Simulation summary

When a t-HfO2 (110) slab in vacuum (P42/nmc, 6 cation layers) (indexed on a 3.6 × 3.6 × 5.2 Å cell, with 1 × (O replaced by NH) on each face per 26 Å² cell) is calculated with one-shot HSE06 on r²SCAN+rVV10 orbitals and geometries (remark: not checked against measurements; the film left that phase as it relaxed, and what it became depends on the search), the excess energy per surface area (mean of both faces, relative to the crystal and free NH3 and H2O at 0 K) is 1.669 J/m².